compound, space group, method, result
tetragonal TiV5Ga2, "P-4m2, #115", r2SCAN meta-GGA, plasma energy 2.33 eV; r.m.s. Fermi speed 1.80 ×10⁵ m/s; ρλ 17.6 ×10⁻¹⁶ Ω m²; lowest free-carrier plasma energy 2.23 eV; maximum plasma energy ħω_p 2.54 eV; resistivity scaling figure of merit ρλ for the best axis 16.2 ×10⁻¹⁶ Ω m²
orthorhombic SrInBi4, "Cmcm, #63", r2SCAN+rVV10, closest Bi–Bi contact distance 3.05 Å; shortest In–Bi bond length 3.40 Å; shortest Sr–In bond length 3.42 Å